{"formula": "anatase TiO2 with 1 Sn for Ti in 8 formula units", "case": "(101) film at +2% biaxial strain, space group Cm, the ideal anatase cell's axes, single domain at 0 K and fixed strain", "xc": "DFT (LDA)", "remark": "the same calculation in r2SCAN+rVV10 missed its lab check", "mean static permittivity": 52.5, "static permittivity normal to the film": 38.2, "static permittivity along a": 42.6, "static permittivity along b": 91.0, "static permittivity along c": 23.9}
{"formula": "gas-phase reaction CoCp(C2H4)(CO) → CoCp(CO) + C2H4", "xc": "a collision-limit estimate on r2SCAN-D4//PBE0-D3(BJ)", "remark": "not checked against measurements", "log10 of an upper bound on the high-pressure rate constant in s⁻¹ (200 °C)": 4.3, "log10 of an upper bound on the high-pressure rate constant in s⁻¹ (300 °C)": 6.9, "log10 of an upper bound on the high-pressure rate constant in s⁻¹ (400 °C)": 8.7}